{"formula": "β-gallium sesquioxide", "sg": "C2/m, #12", "case": "F-on-O substitution neighboring a Fe-on-Ga substitution, charge 0, spin 2, on the O site with 3 Ga at a mean 1.91 Å and the Ga site with 6 O at a mean 2.00 Å, about C1 symmetry, nucleus: O with 3 Ga at 1.84 to 2.03 Å and 1 Fe at 2.13 Å, 2.13 Å from the atom with the most spin", "xc": "HSE06 hybrid DFT", "smallest-magnitude principal value of the ¹⁷O hyperfine tensor [MHz]": -8.31, "¹⁷O A-tensor eigenvalue of intermediate magnitude [MHz]": -9.05, "¹⁷O principal hyperfine coupling constant (largest in magnitude) [MHz]": -15.1, "A_iso^core(¹⁷O) [MHz]": 1.16}
{"formula": "hafnium zirconate (HfZrO₄)", "sg": "Pc, #7", "case": "F-on-O substitution neighboring a Ga-on-Hf substitution, polar orthorhombic phase, Hf and Zr in alternate (001) planes, charge -1, spin 1/2, on the O site with 2 Hf and 1 Zr at a mean 2.11 Å, about C1 symmetry, nucleus: O with 2 Zr at 2.07 to 2.14 Å and 1 Hf at 2.10 Å, 2.77 Å from the atom with the most spin", "xc": "HSE06 hybrid DFT", "remark": "this charge is never the stable one", "smallest-magnitude principal value of the ¹⁷O hyperfine tensor [MHz]": -38.6, "¹⁷O A-tensor eigenvalue of intermediate magnitude [MHz]": -38.6, "¹⁷O principal hyperfine coupling constant (largest in magnitude) [MHz]": -49.8, "A_iso^core(¹⁷O) [MHz]": 2.21}
{"formula": "α-aluminum(III) oxide", "case": "Si-on-Al substitution neighboring a Zr-on-Al substitution, charge -1, spin 1/2, about C1 symmetry, nucleus: O with 2 Al at 1.73 to 1.74 Å and 1 Zr at 2.10 Å, 2.1 Å from the atom with the most spin", "xc": "HSE06 hybrid DFT", "remark": "this charge is never the stable one", "smallest-magnitude principal value of the ¹⁷O hyperfine tensor [MHz]": 3.83, "¹⁷O A-tensor eigenvalue of intermediate magnitude [MHz]": 4.38, "¹⁷O principal hyperfine coupling constant (largest in magnitude) [MHz]": -11.8, "A_iso^core(¹⁷O) [MHz]": 2.45}
{"formula": "monoclinic hafnium(IV) oxide", "case": "Sc-on-Hf substitution neighboring an O monovacancy, charge 0, spin 1/2, on the O site with 3 Hf at a mean 2.08 Å, about C1 symmetry, nucleus: O with 3 Hf at 2.10 to 2.26 Å and 1 Sc at 2.23 Å, 4.43 Å from the atom with the most spin", "xc": "HSE06 hybrid DFT", "smallest-magnitude principal value of the ¹⁷O hyperfine tensor [MHz]": -7.52, "¹⁷O A-tensor eigenvalue of intermediate magnitude [MHz]": -7.72, "¹⁷O principal hyperfine coupling constant (largest in magnitude) [MHz]": -19.0, "A_iso^core(¹⁷O) [MHz]": 2.40}
{"formula": "cubic yttrium sesquioxide", "sg": "Ia3̄, #206", "case": "N-on-O substitution neighboring a Si-on-Y substitution, charge +3, spin 1/2, on the Y site with 6 O at a mean 2.28 Å, about C1 symmetry, nucleus: O with 1 Si at 1.66 Å and 3 Y at 2.35 to 2.59 Å, 2.61 Å from the atom with the most spin", "xc": "HSE06 hybrid DFT", "smallest-magnitude principal value of the ¹⁷O hyperfine tensor [MHz]": -1.17, "¹⁷O A-tensor eigenvalue of intermediate magnitude [MHz]": -1.47, "¹⁷O principal hyperfine coupling constant (largest in magnitude) [MHz]": -11.1, "A_iso^core(¹⁷O) [MHz]": 2.42}